First-principles data

crystal, space group, case, theory, remark, result
Mo, Im-3m, "substitutional Pd on the Mo site at the 1/2⟨111⟩ edge dislocation, dislocation with b = 1/2⟨111⟩ lying along ⟨112⟩ in the (110) slip plane, defect–image distance 7.7 Å along the line", RPBE on PBEsol geometries, the same calculation in r2SCAN missed its lab check in other metals, binding energy to the dislocation (positive = attractive) 0.91 eV
*AlH3 → *AlH2 + *H on the Al/Ir-terminated IrAl(110) facet, -, -, optB88-vdW//rev-vdW-DF2, the same calculation in rev-vdW-DF2 missed its lab check, transition-state energy relative to the gas-phase reactant -3.37 eV
amorphous SiO2 surface bearing 4.1 OH groups per nm², -, "reaction O-H* + AlMe2(OiPr) → O-AlMe(OiPr)* + CH4 (AlMe2(OiPr) = isopropoxodimethylaluminium) at a full inhibitor layer of (dimethylamino)trimethylsilane (bound by SiMe3(NMe2) + H* → SiC3H9* + C2H7N; 2.8 per nm²), less one molecule per cell,, slab cell with a surface area of 1.45 nm²", r2SCAN+rVV10, not checked against measurements; an unconfirmed saddle; one patch of a glass that a learned potential made; the slab has a lower form, "transition-state level, with the zero of energy at the separated reactants -0.46 eV; activation barrier relative to the adsorbed state 0.65 eV; ΔETS = ETS(with inhibitor) − ETS(without inhibitor), best site on each surface 0.76 eV"
melt-quenched amorphous InGaZnO4 (quench rate 270 K/ps), -, "Ga atom (bonded to 4 O; 3.78 Å from the defect) at an O vacancy (charge +2; the missing O was bonded to 1 In, 1 Ga and 1 Zn; nearest metals Zn at 2.0 Å, In at 2.3 Å, Ga at 2.5 Å, Zn at 3.1 Å and In at 3.3 Å)", LAK on r2SCAN geometries, "such values missed their lab check; a learned potential made the glass; the sign means little, as η is near 1", NQCC C_Q for Ga-71 -8.3 MHz
Ru, P63/mmc, Y substituting for Ru at the (10-11) coherent twin boundary, r2SCAN, not checked against measurements, "ΔE_seg (smaller-volume site in the fault plane, negative = segregation favored) 0.334 eV; segregation energy at the lowest-energy site near the fault (negative = bound) -0.744 eV"
"Si(100)-(2×1), with one F on each dimer atom", -, "etch step (*Ge)2(*SiF)SiF + HF(g) → (*Ge)2SiF2 + *SiHF (HF breaking the Si-Si dimer bond; Ge in place of two of the site's Si neighbours), 1.18 nm² cell", rev-vdW-DF2//r2SCAN+rVV10, r2SCAN+rVV10 missed its lab check on barriers, "Ea from the adsorbed state 1.38 eV; relative energy of the transition state, with the separated reactants as zero 1.15 eV; activation barrier in the reverse direction 2.61 eV; largest cumulative energy rise between any state and a later one on the reaction pathway 1.38 eV"
"H2Se on a β-Si3N4(0001) substrate with NH2 and NH areal densities of 6.0 and 6.0 nm⁻², respectively", -, "molecular adsorption, coverage 0.67 nm⁻²", r2SCAN+rVV10, "at best metastable, as a reacted form is lower in r2SCAN+rVV10", minimum nonbonded H(ads)···N(surf) distance 2.27 Å; largest Δr(Se–H) upon adsorption 0.011 Å
"substrate-free HfO2 film with a thickness of 4 cation layers, cut parallel to the (001) plane of the polar Pca21 crystal", -, "polar direction c, 26 Å² surface cell with 1 H⁺ attached to the negative face and 1 OH⁻ to the positive face", PBEsol on r2SCAN+rVV10 geometries, "not checked against measurements; rough, as the bare film leaves this phase", "energy of reaction of the pristine film with H2O, per charge pair formed on its faces (negative if exothermic) -1.236 eV"